Within HSE06, Mg<sub>3</sub>MnO<sub>4</sub> (Cmmm) is found to have a computed smallest direct band-gap energy E<sub>g</sub>,dir of 3.88 eV. Within GW (G0W0@r2SCAN), MnSc<sub>2</sub>TeO<sub>8</sub> (Cmmm) is found to have a computed smallest direct band-gap energy E<sub>g</sub>,dir of 2.94 eV, a computed band gap with SOC of 2.72 eV, a Z(VBM) of 0.71 and a quasiparticle weight at the conduction band minimum of 0.71.